DFT results

Compound; Case; Method; Remark; Electron-impact ionization rate coefficient (Maxwellian electrons, kT = 2 eV) [m³/s]; Electron-impact ionization rate coefficient (Maxwellian electrons, kT = 3 eV) [m³/s]; Electron-impact ionization rate coefficient (Maxwellian electrons, kT = 5 eV) [m³/s]; Electron-impact ionization rate coefficient (Maxwellian electrons, kT = 10 eV) [m³/s]
gaseous SnH3(OSiMe3); name: trihydrido(trimethylsiloxo)tin; binary-encounter-Bethe (BEB) theory on Hartree-Fock orbitals with an ωB97M-V threshold; not checked against measurements; 3e-16; 2.9e-15; 2.1e-14; 1.2e-13